r²SCANh predicts that triclinic Cu<sub>6</sub>Ge<sub>5</sub>O<sub>14</sub>(CO<sub>4</sub>) [P1] has a volume of 16 Å³/atom.
vdW-DF3-opt2 gives SnTe [Pnma] a density of 6.42 g/cm³ and an energy above competing phases of 28 meV/atom. Experimentally, SnTe (β, cubic, Fm-3m) has a density of 6.445 g/cm³.
r2SCAN predicts that trigonal Co<sub>2</sub>NiGa<sub>3</sub> [P-3m1] has a density of 9.03 g/cm³, an energy above competing phases of 22 meV/atom, a cohesive energy of 4.02 eV/atom and a states at Fermi level of 0.31 per eV per atom.
HSE06 gives monoclinic La<sub>2</sub>O<sub>2</sub>(SeO<sub>4</sub>) [C2/c] a calculated least direct gap of 5.64 eV and a density of 5.81 g/cm³.
r2SCAN predicts that Pd8Zr12N9 [R-3] has a volume of 14 Å³/atom.
r²SCAN+rVV10 gives rhombohedral VSb<sub>2</sub>I<sub>2</sub> [R-3m] a bulk modulus of 23 GPa.
DD-r²SCANH with spin-orbit coupling gives AgO [I41/a] an excess of the least direct gap over the band gap by DD-r2SCANH of 0.21 eV.
r2SCAN gives the (101) surface of Hf4MnOs2Ir [P4/mmm] (no spin) a surface energy of 2.8 J/m2.
r2SCAN gives rhombohedral CaMgTe<sub>2</sub> [R-3m] a density of 4.53 g/cm³, an energy above competing phases of 52 meV/atom and a cohesive energy of 3.52 eV/atom.
r²SCAN+rVV10 predicts that cubic ordered Ba<sub>0.5</sub>Sr<sub>0.5</sub>Bi<sub>3</sub> [Fm-3m] has a volume of 32 Å³/atom.
r2SCAN predicts that orthorhombic ZnPd<sub>3</sub>O<sub>6</sub> [Cmmm] has a formation energy of -0.8 eV/atom.
r²SCAN+rVV10 predicts that hexagonal KAuTe [P6<sub>3</sub>/mmc] has a net magnetic moment of 0.0 μB/atom.
DFT (r²SCAN) gives monoclinic vanadium(IV) fluoride [P2<sub>1</sub>/c] (start: r²SCAN) a band gap of the r2SCAN run from which G0W0 starts of 1.54 eV.
r2SCAN predicts that hexagonal Ge<sub>6</sub>N<sub>7</sub> [P6/m] has a volume of 22 Å³/atom.
r²SCAN+rVV10 gives monoclinic silver chromium thiophosphate [P2/c] a density of 3.39 g/cm³, an energy above competing phases of -29 meV/atom and a cohesive energy of 3.75 eV/atom.
LDA predicts that tetragonal Ti<sub>2</sub>GaGe [P4/mmm] has a shear modulus of 57 GPa and a Young's modulus of 151 GPa.